DFT results

## bare (211) face of Mo, recoil ejection of Mo from the surface, outward normal kick of 9.333 eV, Mo site with 12 Mo-Mo bonds to the surface, 1.05 Å down from the uppermost atom, 0.97 nm² surface cell at 0 K, one trajectory
r²SCAN molecular dynamics results
gain in potential energy (at 107.24 fs): 6.47 eV
gain in potential energy (at 132.96 fs): 7.27 eV
gain in potential energy (at 164.48 fs): 7.83 eV
gain in potential energy (at 200.41 fs): 8.19 eV
gain in potential energy (at 242.41 fs): 8.32 eV

## Si(100)-(2×1), with one H on each dimer atom, after adding 2.5 HCl per nm², one impact of a neutral 25 eV Ar atom, incidence along the surface normal, impact parameter 0.89 Å with respect to H at 0.8 Å depth and 0.40 Å with respect to Si at 2.1 Å depth, surface temperature 0 K, depth counted downward from the top host atom
r²SCAN molecular dynamics results
remark: one trajectory, not a mean
gain in potential energy (at 394.2 fs): 11.84 eV
gain in potential energy (at 434.8 fs): 9.54 eV

## hydroxylated monoclinic HfO2(001), with 7.6 bridging OH per nm², then modified (OH replaced by Cl: 5.7 per nm²), recoil ejection of HfCl from the surface, 13.77 eV outward normal kick, whole HfCl moiety with shared ligands, anchored by 4 Hf-O, 1 Hf-Cl and 1 Cl-Hf bonds, Hf 2.52 Å below the highest atom, 1.06 nm² cell, 0 K, 1 trajectory
r²SCAN molecular dynamics results
remark: may be off, as the trajectory didn't conserve energy well
gain in potential energy (at 14.8 fs): 1.57 eV
gain in potential energy (at 31.3 fs): 3.67 eV
gain in potential energy (at 50.8 fs): 5.44 eV
gain in potential energy (at 74.8 fs): 7.92 eV
gain in potential energy (at 106.3 fs): 10.10 eV
gain in potential energy (at 152.8 fs): 10.35 eV

## a-SiO2 with F (reconstructed), one impact of a neutral 25 eV H atom, incidence along the surface normal, impact parameter 0.56 Å with respect to F at 1.4 Å depth and 0.92 Å with respect to Si at 2.3 Å depth, surface temperature 0 K, depth counted downward from the top host atom
r²SCAN molecular dynamics results
remark: one trajectory, not a mean; a learned potential made the glass
gain in potential energy (at 0.1 fs): -0.02 eV
gain in potential energy (at 1 fs): 0.03 eV
gain in potential energy (at 2 fs): 0.46 eV
gain in potential energy (at 2.9 fs): 2.48 eV
gain in potential energy (at 3.9 fs): 9.61 eV
gain in potential energy (at 5.1 fs): 7.57 eV